Crystal  Space group  Case  Method  Ionization energy [eV]
RbKNaSb  P-3m1  (10-10) surface, 4.9 Å film  HISS  1.90